Simulation summary

SiHF insertion into H3Si-NH2 | ωB97M-V (PySCF, def2-TZVPD, basis: jun-cc-pV(Q+d)Z) | precursor complex binding energy: 77.23 kJ mol⁻¹
oxygen adsorbed on +1.5%-strained Re(0001) with a subsurface Tc layer | the mean of r²SCAN and BEEF-vdW | adsorption energy E_ads of O at 1/4 monolayer: -3.67 eV | ν(O–surface) at 1/4 ML coverage: 527 cm⁻¹ | ΔE_swap of the top two layers with O adsorbed: -0.21 eV/atom